First-principles data

crystal, case, theory, remark, result
polar orthorhombic (Pca21) Hf0.5Zr0.5O2 with C on 6.25% of the cation sites, "σ = 0, Hf15Zr15C2O64 SQS (one configuration), monodomain, direction 1 = longest axis, direction 3 = +P defined from the fluorite structure", hybrid DFT (HSE06), not checked against measurements, e33 -0.67 C m⁻²; e31 -1.61 C m⁻²; e32 -1.21 C m⁻²; e15 -0.29 C m⁻²; e24 0.41 C m⁻²
wurtzite AlN with Mg on 12.5% of the cation sites and compensating vacancies on 4.17% of the N sites, "stress-free, one quasi-random Al42Mg6N46 cell, single domain", r²SCAN+rVV10, not checked against measurements, "e33 1.72 C m⁻²; e31 -0.60 C m⁻²; e15 -0.35 C m⁻²; e31,f piezoelectric coefficient of a substrate-clamped film -1.20 C m⁻²"
Pca2₁ HfO2 with Y on 6.25% and Ta on 6.25% of the cation sites, "σ = 0, Hf28Y2Ta2O64 SQS (one configuration), monodomain, direction 1 = longest axis, direction 3 = +P defined from the fluorite structure", DFT (LDA), not checked against measurements, e33 -1.50 C m⁻²; e31 -1.30 C m⁻²; e32 -1.35 C m⁻²; e15 -0.15 C m⁻²; e24 0.74 C m⁻²
"orthorhombic (oIII, Pca2_1) Hf0.5Zr0.5O2 with 1.56% of its oxygen sites left vacant without charge compensation", "(111)-oriented film, ε = +2% (biaxial), one Hf16Zr16O63 special quasirandom structure, monodomain, x1 along the long cell axis, x3 along P referenced to fluorite", DFT-PBEsol, not checked against measurements, e33 -1.54 C m⁻²; e31 -2.20 C m⁻²; e32 -1.72 C m⁻²; e15 -0.36 C m⁻²; e24 0.74 C m⁻²
wurtzite AlN with La on 16.7% of the cation sites, "(0001) film at +1% biaxial strain, one quasi-random Al40La8N48 cell, single domain", DFT-PBEsol, not checked against measurements, "e33 1.49 C m⁻²; e31 -0.59 C m⁻²; e15 -0.52 C m⁻²; e31,f piezoelectric coefficient of a substrate-clamped film -1.15 C m⁻²"
polar orthorhombic (Pca21) HfO2 with Y on 12.5% of the cation sites and compensating vacancies on 3.12% of the O sites, "(111) film at 0% biaxial strain, one quasi-random Hf28Y4O62 cell, single domain, axis 1 the long one and 3 along the polarization as counted from fluorite", DFT (r2SCAN), not checked against measurements, e33 -0.61 C m⁻²; e31 -0.56 C m⁻²; e32 -0.98 C m⁻²; e15 0.10 C m⁻²; e24 0.64 C m⁻²
polar orthorhombic (Pca21) Hf0.5Zr0.5O2 with Sr on 3.12% of the cation sites and compensating vacancies on 1.56% of the O sites, "(001) film at +2% biaxial strain, one quasi-random Zr16Hf15SrO63 cell, single domain, axis 1 the long one and 3 along the polarization as counted from fluorite", DFT-PBEsol, not checked against measurements, e33 -2.01 C m⁻²; e31 -2.76 C m⁻²; e32 -1.99 C m⁻²; e15 -0.57 C m⁻²; e24 0.46 C m⁻²
wz-GaN with a cation-site In concentration of 33.3%, "film orientation (0001), -2% biaxial strain, single quasi-random Ga32In16N48 supercell, mono-domain", DFT (r2SCAN), not checked against measurements, "e33 0.66 C m⁻²; e31 -0.67 C m⁻²; e15 -0.45 C m⁻²; e31,f piezoelectric coefficient of a substrate-clamped film -0.86 C m⁻²"